{"compound": "NbTiHfN3", "space_group": "I4mm, tetragonal", "method": "PBEsol", "lattice parameter a [Å]": 3.095, "c [Å]": 13.18, "ρ [g/cm³]": 9.504, "mean nearest-neighbour (NN) spacing [Å]": 2.125, "minimum nearest-neighbour distance [Å]": 2.097}
{"compound": "NaS", "space_group": "Cmcm, orthorhombic", "system": "Ca atom occupying a Na lattice site (site 2 of 2), biaxial ε∥ = +1.5% on (11-20), 25% Ca", "method": "PBE", "total spin magnetic moment of the cell [μB]": 0.986, "maximum site-projected spin moment [μB]": 0.337}
{"compound": "SnGeSeTe", "space_group": "R3m, rhombohedral", "system": "(11-20) surface plane, 14.9 Å thick film", "method": "PBE", "remark": "doubtful: the k-points may have missed a band edge, or a crossing of bands", "E_vac − E_VBM [eV]": 4.71}
{"compound": "rutile-type NiF2", "method": "PBE", "maximum site-projected spin moment [μB]": 1.631, "measured": "ordered moment 2 μB (tetragonal, for Ni, 23 K)"}
{"compound": "In2ClI", "space_group": "C2/m, monoclinic", "method": "PBE", "remark": "doubtful: it includes the strain energy of another functional's geometry", "formation enthalpy [eV per atom]": -0.69}
{"compound": "WTeS", "space_group": "C2/m, monoclinic", "method": "PBE+D3(BJ)", "hole effective mass (harmonic mean over directions) [m_e]": 1.042}
{"compound": "face-centered cubic Pd", "system": "(0 0 1) surface plane, 5.9 Å thick film", "method": "vdW-DF-cx", "electronic DOS in a window of about ±0.2 eV centered on the Fermi energy [states/eV per atom]": 2.233}
{"compound": "hcp Ag", "space_group": "P63/mmc, hexagonal", "system": "(0001) surface plane, 18.8 Å thick film", "method": "LDA", "calculated bandgap [eV]": 0.00, "measured": "bulk Ag (Fm-3m): band gap 0 eV (a metal, no gap)"}
{"compound": "PtAsCu6", "space_group": "Fm-3m, cubic", "method": "r²SCAN", "electronic DOS in a window of about ±0.4 eV centered on the Fermi energy [states/eV per atom]": 0.317}
{"compound": "Ta3VO10", "space_group": "Pm", "system": "N substituting for O (site 2 of 10), 5% N", "method": "PBE", "total spin magnetic moment of the cell [μB]": 1, "maximum site-projected spin moment [μB]": 0.537}
{"compound": "AlGaInSb3", "space_group": "P1, triclinic", "system": "neutral Al vacancy (site 1 of 2), 24-atom supercell", "method": "PBEsol", "mean radial displacement of the defect's first coordination shell (positive outward) [Å]": -0.316, "max. displacement of host atoms [Å]": 0.442}
{"compound": "Ta2ScYO8", "space_group": "P2, monoclinic", "method": "PBEsol", "remark": "doubtful", "hole effective mass (harmonic mean over directions) [m_e]": 2.817}